Calculated properties

## GeWO₄ (201̄) [C2/m, no. 12], against: TiO2
HSE06, as a correction to r2SCAN+rVV10 results
ionization potential from the HSE06 hybrid functional: 4.64 eV
electron affinity χ calculated with HSE06: 3.56 eV

## TaO(AsO₄) [Cmc2₁, no. 36]
r²SCAN results
r2SCAN electronic dielectric constant: 3.52

## Li₂SrSiO₄ (lithium strontium orthosilicate) [I4̄2m, no. 121]
r²SCAN results
magnetic moment per atom: 0.00 μB/atom

## Ga₇AlP₈ (331) [F4̄3m, no. 216]
r²SCAN results
remark: may be polar
surface formation energy: 1.20 J m-2

## ZnBe3O4 [P-43m]
HSE06 results
theoretical E_g^dir: 6.27 eV

## BiNb₂S₄ (0001) [R3̄m, no. 166]
r2SCAN+rVV10 results
workfunction: 6.01 eV

## YZr₂N₃ (101̄3) [P3̄m1, no. 164]
r²SCAN results
surface formation energy: 1.77 J m-2

## Co₂₁Cu₆Al₂₅Ge₂ [R3̄m, no. 166]
r²SCAN results
atomic volume: 11.8 Å3/atom

## La2NiTiO6 [P21/c]
r²SCAN results
G: 81 GPa
elastic modulus (E): 209 GPa

## Na2ScSbSe4 [R-3m]
r2SCAN+rVV10 results
density: 4.59 g/cm^3
ΔE vs. competing phases: 21 meV atom⁻¹
atomization energy per atom: 3.79 eV/atom

## RuVO₂F₆ [Amm2, no. 38]
HSE06 results
theoretical E_g^dir: 2.59 eV
theoretical band gap with SOC: 2.55 eV

## Pd₂₀In₄B₃ (101̄2) [P3̄m1, no. 164]
r²SCAN results
workfunction: 4.54 eV

## Rh₃SbTe₂ (100) [Cmcm, no. 63]
r²SCAN results
remark: on (100), next to Rh
dissociative adsorption barrier of gas-phase H₂ (r2SCAN): 0.09 eV
transition-state energy E_TS for dissociative adsorption of H₂ (r²SCAN): 0.09 eV
r2SCAN dissociative adsorption energy of H₂ (adjacent fragments): -0.28 eV

## LaBiO₂S [I4mm, no. 107]
r2SCAN+rVV10 results
atomic volume: 18.4 Å3/atom

## W₂AlB₄ [Immm, no. 71]
r²SCAN results
density: 10.98 g/cm^3
ΔE vs. competing phases: 145 meV atom⁻¹
atomization energy per atom: 6.51 eV/atom
density of states at the Fermi level: 0.20 per eV per atom

## YCu₂Al₃ (202̄1) [P6/mmm, no. 191]
r²SCAN results
surface formation energy: 1.43 J m-2